DFT results

When Pd4Cu3Sn2 [C2/m] is calculated with GGA-PBEsol, the electronic DOS in a window of about ±0.2 eV centered on the Fermi energy is 0.291 states/eV per atom, the GH is 48.97 GPa, the modulus of elasticity (Hill average) is 133.7 GPa, the Poisson's ratio (Voigt–Reuss–Hill average) is 0.365, the polycrystalline longitudinal sound velocity is 4.634 km s⁻¹ and the transverse elastic wave velocity in the polycrystal is 2.138 km s⁻¹.
We ran HSE on carbon-site fluorine in Nb3Al2C [P4_132] (1 in every 4 substituted) and found that its calculated ε(lowest unoccupied) − ε(highest occupied) is 0.000 eV.
We ran r²SCAN on Ca2RhN2(001) [I4/mmm] (film thickness 18.4 Å) and found that its electronic DOS in a window of about ±0.2 eV centered on the Fermi energy is 0.699 states/eV per atom.
We ran PET-OMat-S (machine-learned potential) on S substituting for N (4-fold site) in Ba5TaN4F2 [Cm] (1 in 12) and found that its ΔE_sub is -0.58 eV.
When HgZn2Te3 [Imm2] is calculated with HSE, the cell parameter a is 4.437 angstrom, the unit cell dimension b is 13.31 angstrom, the length of lattice vector c is 6.291 angstrom, the density is 6.386 g/cc, the average nearest-neighbor distance ⟨dNN⟩ is 2.688 angstrom and the shortest interatomic contact is 2.659 angstrom.
We ran GGA-PBEsol on CoAgAl(110) [I4mm] (film thickness 8.2 Å) and found that its electron work function is 4.70 eV.
When Ba2AuN [R-3m] is calculated with r²SCAN, the calculated direct band gap is 0.779 eV.
We ran r²SCAN on aluminum-site gallium (12-fold site) in ZrCu4Al8 [C2/m] (1 in every 16 substituted) and found that its cell parameter a is 10.02 angstrom, its unit cell dimension b is 8.607 angstrom, its length of lattice vector c is 5.044 angstrom, its doped-site bond distance d_avg, averaged over the 12 nearest neighbours is 2.732 angstrom and its volume change per atom is 0.009 %.